DFT-r2SCAN gives Fe5NiPt2 (Pbam) an atomic volume of 12.9 Å3/atom. DFT-r2SCAN gives monoclinic GaTi2Ge (P21/m) a modulus of the germanium nuclear quadrupole coupling e²Qq/h of 15.8 MHz and a highest-frequency Ge NQR line of 2.52 MHz. DFT-HSE06 gives hexagonal CdSrOS (P63mc) a calculated direct gap E_g^dir of 3.00 eV and a calculated band gap including spin-orbit coupling of 2.98 eV. DFT-r2SCAN predicts that PdCu4Sb (F-43m) has a CIELAB lightness L* of 85, a CIELAB a* of 0.00, a CIE b* of 9 and a chroma (C*_ab) of 9. DFT-r2SCAN predicts that tetragonal MoZrSi (I4/mmm) has a formation energy per atom of -0.68 eV per atom. DFT-r2SCAN predicts that orthorhombic Nb7La8O22 (Ccc2) has an atomic volume of 13.4 Å3/atom. r2SCAN+rVV10 gives monoclinic Pb4Te3I2 (C2/m) an avg. Bader vol. (Pb) of 27.7 Å³, an avg. Bader vol. (Te) of 42.9 Å³ and an avg. Bader vol. (I) of 49.1 Å³. DFT-r2SCAN predicts that tetragonal AlMn2Zr3 (P4/mmm) has a ρλ along the worst axis of 34.4 ×10⁻¹⁶ Ω m². DFT-r2SCAN predicts that hexagonal Al3PdMg3Si2 (P-62m) has a Pd 4d contribution to N(E_F) in states per eV per Pd atom of 0.036, an Al 3p contribution to N(E_F) in states per eV per Al atom of 0.19 and a Si 3p contribution to N(E_F) in states per eV per Si atom of 0.33. DFT-r2SCAN predicts that orthorhombic Zn2PtCa (Pnma) has an unscreened Drude plasma energy of 3.70 eV, a minimum unscreened ħω_p over polarizations of 3.00 eV, an energy of the lowest-lying plasmon of 11.83 eV, a Q_LSP (−ε′/ε″) at 633 nm of 0.36, a fraction of incident sunlight absorbed by an opaque specimen of 40 % and a visible light transmittance of a 10 nm film of 33 %. DFT-r2SCAN gives Zn5Ga4Al2 (C2/m) a ρλ along the worst axis of 13.7 ×10⁻¹⁶ Ω m². r2SCAN+rVV10 predicts that trigonal MoTa4S8 (P-3m1) has a formation energy per atom of -1.09 eV per atom. DFT-r2SCAN predicts that orthorhombic Co2NbSc2 (Immm) has a second-order elastic constant C11 of 159 GPa, a second-order elastic constant C12 of 129 GPa, a second-order elastic constant C13 of 73.8 GPa, a second-order elastic constant C22 of 212 GPa, a second-order elastic constant C23 of 56.8 GPa and a second-order elastic constant C33 of 158 GPa. r2SCAN+rVV10 predicts that monoclinic ZrPaI4 (Cm) has an abs(m_spin) on Pa (SOC) of 0.84 Bohr magnetons. r2SCAN+rVV10 gives monoclinic PuU2Cs2Te6 (C2/m) a depth of the other spin channel's band edge below the valence band maximum of 0.97 eV and a spin splitting between the conduction band edges of 1.22 eV. DFT-r2SCAN predicts that NiCuGa (Cm) has a rigidity modulus of 38.6 GPa, a modulus of elasticity of 108 GPa, a Poisson's ratio σ of 0.39, a mass per unit volume of 8.98 g/cc, an incompressibility K of 168 GPa and a universal anisotropy index (5G_V/G_R + K_V/K_R − 6) of 28.